First-principles data

| Crystal | Symmetry | Functional | Result | measured |
|---|---|---|---|---|
| Sr2Rh3PtAs4 | P-4m2 | r2SCAN meta-GGA | permittivity at 633 nm (ε1) -3.3; permittivity at 633 nm (ε2) 9.4 | - |
| Ba2Rh | C2/m | r²SCAN+rVV10 | magnetisation 0.015 T; spin polarisation at Fermi level -5 % | - |
| NiAs-type MnSb | - | r2SCAN meta-GGA | site moments (Mn) 3.88 μB; site moments (Sb) -0.17 μB | ordered moment = 3.3 μB (NiAs type, powder, for Mn, 293 K, magnetic form factor extrapolated to zero scattering vector, neutron diffraction), ordered moment = 0.3 μB (for Sb, antiparallel to Mn moment, ferromagnetic state, neutron diffraction) |
| Ag3InCl6 | P2_1/c | r2SCAN meta-GGA | volume 23.1 Å³ per atom | - |
| VNiPt4 | Cmmm | r2SCAN meta-GGA | reflectance (450 nm) 73 %; reflectance (550 nm) 72 %; reflectance (633 nm) 72 %; reflectance (650 nm) 72 % | - |
| CaRu6P4 | P-6m2 | r2SCAN meta-GGA | reflectance (450 nm) 47 %; reflectance (550 nm) 51 %; reflectance (633 nm) 50 %; reflectance (650 nm) 50 % | - |
| LiUBr6 | C2 | r²SCAN+rVV10 shifted to the HSE06 gap | computed onset above band gap 0.33 eV; onset of direct absorption at 10 per μm 3.29 eV; direct absorption at 589 nm 0.00 per μm; efficiency of an ideal solar cell 0.5 μm thick by direct absorption 4.1 % | - |
| C16H12Cl3FeN2O2 | P-1 | r²SCAN+rVV10 | formation energy -0.19 eV per atom | - |